First-principles data

compound; symmetry; case; theory; remark; result; observed
ordered Zr0.5Ti0.5S2; Pc; -; DFT-r2SCAN; doubtful: it includes the strain energy of another functional's geometry; ΔHf -1.52 eV per atom; -
zinc blende cadmium monosulfide; -; -; DFT-PBEsol; -; electron effective mass m* 0.11 m_e; CdS (phase not stated): electron mass 0.2 m_e (isotropic)
lanthanum yttriate; P3m1; under -1.2% of biaxial strain in the (0001) plane; DFT-PBE; -; "unit-cell parameter a 3.766 angstrom; length of lattice vector c 6.128 angstrom"; -
Heusler MnNi2Sb; Fm-3m; (110) surface, 8.4 Å film; r2SCAN+rVV10; -; "density of states within about 0.2 eV of the Fermi energy 0.567 states/eV per atom; spin polarisation near the Fermi level -22.14 %; maximum local spin moment 4.128 μ_B"; -
ordered AlSe0.5S0.5; P63mc; sheet, 1 layer; r2SCAN+D4; -; harmonic average of the effective mass of holes over crystal directions 2.352 m_e; -
TiReFeCo; P4mm; -; DFT (LDA); -; "unit-cell parameter a 2.944 angstrom; length of lattice vector c 5.651 angstrom; mass density 11.83 g/cc; average distance from each atom to its closest neighbor 2.448 angstrom; shortest interatomic distance 2.434 angstrom"; -
(0001) alpha-gallium sesquioxide surface; R-3c; 4.5 Å film; PBE0@PBE; -; computed Eg 4.88 eV; bulk Ga2O3 (α, corundum, R-3c): band gap 5.1 eV
Sn2GeSi3N8; Pm; -; DFT-r2SCAN; -; mixing energy relative to Sn3Si3N8 and Ge3Si3N8 in the Pm structure 20.72 meV/atom; -